Computed values

According to DD-RSH-CAM, Rh substituting for Sb in rhombohedral Sb2Te3 in R-3m (remark: this method missed its lab check) has an only stable charge of 0.00 e.
At the DD-RSH-CAM level, Y substituting for Al in luzonite AlGa3As4 in P-43m (alloy with ordered site occupancies) shows an only stable charge of 0.00 e.
According to HSE06, Fe substituting for Pb in clausthalite (PbSe) (remark: this method missed its lab check) has an only stable charge of 0.00 e.
According to r2SCAN+rVV10 with HSE06 band edges, Cd substituting for Zn in ZnTe has an only stable charge of 0.00 e.